hexagonal diamond elemental silicon (space group P63/mmc) by GLLB-SC => computed band gap 0.9 eV [experimental value: optical gap 1.2 eV (4H, single crystal)]
La3BiAl4O12 (space group Im-3m) by TPSS => computed band gap 3.9 eV
HfZrSn2S8 (space group Pm), sheet, 2 layers by r2SCAN+D3(BJ) => computed band gap 1.6 eV
AlIn5N6 (space group P31m), (10-10) surface plane, 5.3 Å thick layer by DFT (PBE) => computed band gap 0.3 eV